Calculated properties

## the reaction Ru(C2H5)Cp(CO)2* + O* → Ru(CH3CH)Cp(CO)2* + OH* on Ru(0001) precovered with 7.5 O per nm², 1.59 nm² cell
r2SCAN+rVV10//rev-vdW-DF2 results
remark: the same calculation in rev-vdW-DF2 missed its lab check on clean surfaces' barriers; an adsorbed state may be short-lived
ΔE‡ from the separately adsorbed reactants: 1.16 eV

## acac* + H2O* → Hacac* + OH* on Mo(321), Hacac: acetylacetone (enol), acac: acetylacetonate
optB88-vdW//rev-vdW-DF2 results
remark: the same calculation in rev-vdW-DF2 missed its lab check
ΔE‡ from the separately adsorbed reactants: 0.39 eV